Simulation summary

Formula, Space group, Theory, Remark, Result
HgCdTe2, "Cm, no. 8", HSE06 with spin–orbit coupling, -, undoped Seebeck coefficient along the third-best conducting direction at 300 K -614 μV/K; undoped Seebeck coefficient along the third-best conducting direction at 600 K -311 μV/K; undoped Seebeck coefficient along the third-best conducting direction at 900 K -208 μV/K
W3MoS8, "P-6m2, no. 187", r2SCAN with spin–orbit coupling, "The undoped crystal's own electrons and holes change the coefficient by 10 μV/K or more up to 10¹⁸ per cm³ at 900 K, and the second set's often at heavier doping and lower temperature too. Those values hang on the gap, and on giving electrons and holes the same relaxation time. r2SCAN usually makes a gap too narrow", Seebeck tensor component S_aa at 600 K without doping -107 μV/K; Seebeck tensor component S_aa at 900 K without doping -46 μV/K